Simulation summary

Task: estimate the hybrid DFT (HSE06) result for MgZrNi2 intermetallic (space group #225).
Answer: calculated VBM–CBM gap 0.0 eV

Q: What does hybrid DFT (HSE06) give for the yttrium gallium aluminum nitride YGaAl2N4 (space group #25) (ε_[010] = +1.2%, uniaxial)?
A: The calculated VBM–CBM gap is 3.1 eV.

Q: What does r2SCAN+D3(BJ)-ATM give for the titanium vanadium silicide Ti2VSi3 (space group #38) (4 GPa)?
A: The calculated VBM–CBM gap is 0.0 eV.

Q: What does PBE0 give for the scandium aluminum nitride Sc2AlN3 (space group #139)?
A: The calculated VBM–CBM gap is 2.0 eV.

Q: What does DFT (r2SCAN) give for Ga2BaAs2O7 (space group #155)?
A: The calculated VBM–CBM gap is 4.5 eV.

Q: What does HSE06+D3(BJ) give for CuC2N2O2 (space group P-1) (remark: not the ground state)?
A: The calculated VBM–CBM gap is 2.9 eV.

Q: What does DFT (PBEsol) give for Pt8NiPd intermetallic (space group #83)?
A: The calculated VBM–CBM gap is 0.0 eV.

Task: estimate the PBEsol+D3 result for the magnesium cadmium selenide Mg2Cd3Se5 (space group #119) (ε_biax = +1% in the (001) plane).
Answer: calculated VBM–CBM gap 1.4 eV

Task: estimate the hybrid DFT (HSE06) result for B2 AlIr (space group #221) (ε_[001] = -2.25%, uniaxial).
Answer: calculated VBM–CBM gap 0.0 eV

Q: What does HISS give for LaGa6Al intermetallic (space group #123)?
A: The calculated VBM–CBM gap is 0.0 eV.

Task: estimate the DFT (PBEsol) result for Zn8Al (space group I4/mmm).
Answer: calculated VBM–CBM gap 0.0 eV

Q: What does SCAN give for Hg2Cd4S4TeSe (space group #1) (ε_biax = +1.5% in the (001) plane)?
A: The calculated VBM–CBM gap is 0.4 eV.

Q: What does TASK give for the beryllium carbide BeC2 (space group #136)?
A: The calculated VBM–CBM gap is 2.0 eV.

Q: What does r2SCAN-L give for Co2Ge2Si (space group #164)?
A: The calculated VBM–CBM gap is 0.0 eV.

Q: What does revM06 give for the calcium zirconium hafnium oxide CaZrHf2O7 (space group #5) (ε_biax = -1% in the (001) plane)?
A: The calculated VBM–CBM gap is 7.8 eV.

Task: estimate the DFT (LDA) result for TiP2S6 (space group R3).
Answer: calculated VBM–CBM gap 1.2 eV

Task: estimate the DD-RSH-CAM result for SnMg2GeN4 (space group #31) (ε_[100] = -1%, uniaxial).
Answer: calculated VBM–CBM gap 3.4 eV

Q: What does hybrid DFT (HSE06) give for Cr2Mn3Al intermetallic (space group #123) (biaxially strained by +3% in the (001) plane, cell otherwise fixed)?
A: The calculated VBM–CBM gap is 0.0 eV.

Q: What does B3PW91 give for HgCuAgGeS4 (space group #82)?
A: The calculated VBM–CBM gap is 1.4 eV.

Q: What does hybrid DFT (HSE06) give for HfSn2 intermetallic (space group #63) (ε_biax = -0.75% in the (001) plane)?
A: The calculated VBM–CBM gap is 0.0 eV.

Q: What does hybrid DFT (HSE06) give for In2CdSiAs3P (space group #8)?
A: The calculated VBM–CBM gap is 1.2 eV.

Task: estimate the DFT (r2SCAN) result for Y3IrNi2Al3 (space group P-62m).
Answer: calculated VBM–CBM gap 0.0 eV

Q: What does hybrid DFT (HSE06) give for Ba2Pd3Ga intermetallic (space group #25)?
A: The calculated VBM–CBM gap is 0.0 eV.

Q: What does hybrid DFT (HSE06) give for ZrV3Ru4 intermetallic (space group #123)?
A: The calculated VBM–CBM gap is 0.0 eV.

Task: estimate the hybrid DFT (HSE06) result for Hf5Pt3 (space group P-4m2) (on the lattice of Ti5Pt3).
Answer: calculated VBM–CBM gap 0.0 eV

Q: What does PBEsol+D3(BJ) give for the beryllium zinc sulfide BeZn3S4 (space group #215)?
A: The calculated VBM–CBM gap is 2.9 eV.

Task: estimate the hybrid DFT (HSE06) result for Mn2La2O3S2 (space group #139) (remark: not the ground state).
Answer: calculated VBM–CBM gap 2.3 eV

Task: estimate the HSE06+D3 result for In2TeS4 (space group #12) (ε_biax = -1.5% in the (001) plane).
Answer: calculated VBM–CBM gap 1.8 eV

Task: estimate the hybrid DFT (HSE06) result for La4Te3SeS3 (space group #5).
Answer: calculated VBM–CBM gap 2.5 eV

Q: What does DFT (LDA) give for beta-NaS (ε_biax = +3% in the (0001) plane)?
A: The calculated VBM–CBM gap is 1.3 eV.

Q: What does GW (G0W0 from PBEsol) give for the silver magnesium mercury fluoride Ag2MgHgF6 (space group #148)?
A: The calculated VBM–CBM gap is 3.4 eV.

Task: estimate the DFT (LDA) result for NbCo3Al2 intermetallic (space group #123).
Answer: calculated VBM–CBM gap 0.0 eV